Calculated properties

[r2SCAN meta-GGA] MnN₂Sr (P2₁, #4) (remark: not an altermagnet): spin polarisation of a current along its best direction = 0.00 %, largest altermagnetic splitting = 0.00 eV, mean altermagnetic splitting = 0.000 eV
[r2SCAN+U] AsCrO₄ (I4₁md, #109): spin polarisation of a current along its best direction = 0.00 %, largest altermagnetic splitting = 0.00 eV, mean altermagnetic splitting = 0.000 eV, lead of the best altermagnetic order over the best other = -0.9 meV per magnetic atom